First-principles data

Compound & Symmetry & Case & Method & Bond length r(N–Ga) in the defect centre [angstrom] \\
\hline
wurtzite zinc oxide & P6$_3$mc & gallium–nitrogen defect pair (Ga$_{\mathrm{Zn}}$–N$_{\mathrm{O}}$), charge 0, Cs symmetry & HSE06 at r2SCAN's lattice & 1.838 \\